Computed values

formula & theory & remark & result \\
\hline
AlₓGa₁₋ₓAs (x = 0.75)/AlₓGa₁₋ₓAs (x = 0.375) heterojunction, strained to AlAs (001) & HSE06 + SOC & - & conduction-band edge of Al₀.₃₇₅Ga₀.₆₂₅As above that of Al₀.₇₅Ga₀.₂₅As 0.042 eV; valence-band edge of Al₀.₇₅Ga₀.₂₅As above that of Al₀.₃₇₅Ga₀.₆₂₅As -0.227 eV; theoretical energy gap of Al₀.₇₅Ga₀.₂₅As 1.971 eV; theoretical energy gap of Al₀.₃₇₅Ga₀.₆₂₅As 1.786 eV \\
I-42d CuAlSe2(101) on P63/mmc BaAgSb(10-10) & r²SCAN+rVV10 with HSE06 band edges & - & valence-band edge of CuAlSe₂ above that of BaAgSb -1.88 eV; conduction-band edge of CuAlSe₂ above that of BaAgSb 0.08 eV \\
Cu₂MgSiSe₄(110) with a niobium gallium carbide (0001) overlayer & r²SCAN+rVV10 with HSE06 band edges & this method failed a lab check: a barrier's change between two metals on one substrate & n-type SBH 0.70 eV; p-type SBH 1.41 eV \\
Zr₂Ni(101) on bismuth oxytelluride (101) & r²SCAN+rVV10 & this method failed a lab check: work of separation & interface separation energy 2.56 J/m² \\